MnSi2 [P6422] | PET-OMat-S (machine-learned potential) | formation energy: -0.29 eV per atom
Ba4Hf3O10 [I4/mmm] | hybrid DFT (HSE06) | calculated band-gap energy: 5.18 eV